Calculated properties

[G0W0@ωB97X-D3(BJ)//ωB97X-D3(BJ)] gaseous GeMe4, name: tetramethylgermane (remark: not checked against measurements): IE of occupied level 6, numbered from the top with degenerate levels merged = 21.9 eV, IE of occupied level 7, numbered from the top with degenerate levels merged = 23.0 eV